Simulation summary

* hexagonal K1 Nb1 Se2 (P6$_3$/mmc, No. 194): r2SCAN+rVV10 magnetic moment per atom 0.00 Bohr magnetons per atom
* orthorhombic F6 Fe1 K1 Pd1 (Pmmm, No. 47): r2SCAN+U mean atomic volume 15.0 Å³ per atom
* tetragonal B4 Os4 Y1 (P4$_2$/nmc, No. 137): DFT (PBE) mean atomic volume 12.0 Å³ per atom
* LiReO4 (Cmc21): r2SCAN+U formation energy -2.08 eV per atom [experiment: LiReO4 (phase not stated): formation enthalpy -1060.4 kJ/mol, or -1.8317 eV/atom (298.15 K)]
* GdNi3Al2 (P6/mmm): DFT (r2SCAN) magnetic moment per atom 1.20 Bohr magnetons per atom
* K3NpF8 (I4/mmm): DFT (r2SCAN) volumetric mass density 4.13 g/cm^3, signed distance to the hull of all other phases (positive above) -28 meV per atom, E$_{coh}$ per atom 4.57 eV per atom
* monoclinic Ag1 Mg1 Sb1 (C2/m, No. 12): DFT (r2SCAN) formation energy -0.19 eV per atom
* hexagonal Os3 W1 (P6$_3$/mmc, No. 194), spin polarization neglected: DFT (PBE) mean atomic volume 14.7 Å³ per atom
* aragonite-type LaBO$_3$: hybrid DFT (HSE06) calculated minimum direct energy gap 6.72 eV, volumetric mass density 5.31 g/cm^3, signed distance to the hull of all other phases (positive above) -73 meV per atom [experiment: LaBO3 (high-temperature monoclinic, P21/m): density 5.12 g/cm³ (X-ray density)]
* trigonal Mn2 O6 U1 (P$\bar{3}$1m, No. 162): r2SCAN+U volumetric mass density 7.20 g/cm^3, density of states at the Fermi energy 0.321 per eV per atom
* hexagonal H2 Ir3 U3 Zn3 (P$\bar{6}$2m, No. 189): DFT (r2SCAN) (remark: the magnetic order is undecided) largest local moment 1.77 μB, spontaneous magnetization 0.00 T, magnitude of the spin polarization at the Fermi level 0.0 %, energy advantage of parallel spin alignment over the best alternative arrangement -0.3 meV per magnetic atom
* tetragonal Au2 Cu1 Hf3 In3 (P$\bar{4}$m2, No. 115): r2SCAN, from the Fermi surface mean plasma energy ħω_p 0.23 eV
* monoclinic O5 Pb2 Te1 (C2/c, No. 15): hybrid DFT (HSE06) calculated minimum direct energy gap 3.65 eV
* trigonal Hf1 O8 W2 (P$\bar{3}$m1, No. 164): r2SCANh calculated energy gap 5.12 eV
* CsMnCl3 (R-3m): r2SCAN+U+rVV10 volumetric mass density 3.55 g/cm^3, signed distance to the hull of all other phases (positive above) -21 meV per atom [experiment: density 3.48 g/cm³ (CsMnCl3 I (rhombohedral, 9-layer), immersion)]
* hexagonal Al3 Ho3 Pt2 Si1 (P$\bar{6}$2m, No. 189): DFT (PBE) mean atomic volume 19.8 Å³ per atom
* K2NaSb (P42/mmc): r2SCAN+rVV10 volumetric mass density 2.83 g/cm^3, signed distance to the hull of all other phases (positive above) 39 meV per atom, E$_{coh}$ per atom 1.98 eV per atom
* tetragonal Co1 F6 K2 Pt1 (P4/m, No. 83): r2SCAN+U magnetic moment per atom 0.00 Bohr magnetons per atom
* cubic Al1 Cs1 O4 Ti1 (F$\bar{4}$3m, No. 216): hybrid DFT (HSE06) magnetic moment per atom 0.00 Bohr magnetons per atom
* trigonal O5 Pa2 S2 Zr1 (P3m1, No. 156): hybrid DFT (HSE06) calculated minimum direct energy gap 2.67 eV
* monoclinic Nb1 Ni2 Se3 (P2$_1$/m, No. 11): r2SCAN+rVV10 magnetic moment per atom 0.00 Bohr magnetons per atom
* hexagonal Co7 Pt1 (P$\bar{6}$m2, No. 187): DFT (r2SCAN) volumetric mass density 11.10 g/cm^3, signed distance to the hull of all other phases (positive above) 43 meV per atom, E$_{coh}$ per atom 4.86 eV per atom, density of states at the Fermi energy 0.76 per eV per atom
* tetragonal Ge1 O2 (P4$_1$2$_1$2, No. 92): hybrid DFT (HSE06) calculated energy gap 5.43 eV [experiment: Ge1 O2 (rutile, P42/mnm): band gap 4.68 eV]
* cubic Cd2 Li1 Rh1 (Fm$\bar{3}$m, No. 225): DFT (r2SCAN) mean atomic volume 16.5 Å³ per atom
* Ni5O6 (C2/m): DFT (r2SCAN) magnetic moment per atom 0.00 Bohr magnetons per atom
* tetragonal Al1 Mo1 O9 P2 (P4/ncc, No. 130): r2SCAN+U formation energy -2.59 eV per atom
* ZrSnF6 (Fm-3m): DFT (PBE) volumetric mass density 3.04 g/cm^3, signed distance to the hull of all other phases (positive above) -30 meV per atom, E$_{coh}$ per atom 5.23 eV per atom [experiment: ZrSnF6 (phase not stated): density 4.21 g/cm³ (298 K)]
* Rb3YP2 (Ibam): DFT (r2SCAN) volumetric mass density 2.98 g/cm^3, signed distance to the hull of all other phases (positive above) 8 meV per atom, E$_{coh}$ per atom 2.99 eV per atom
* hexagonal Mg1 Si1 Y1 (P$\bar{6}$2m, No. 189): DFT (r2SCAN) G-modulus 53 GPa, E-modulus 128 GPa
* rhombohedral Cl6 Cu3 Mo1 (R$\bar{3}$, No. 148): r2SCAN+rVV10 mean atomic volume 24.3 Å³ per atom
* cubic In1 Li1 Pt1 Ti1 (F$\bar{4}$3m, No. 216): HSE06 with spin-orbit coupling E$_g$,dir − E$_g$ (HSE06+SOC) 0.48 eV, HSE06 energy gap without minus with spin-orbit interaction -0.01 eV
* rhombohedral Cl1 N3 S1 Zr3 (R$\bar{3}$m, No. 166): r2SCAN+rVV10 magnetic moment per atom 0.00 Bohr magnetons per atom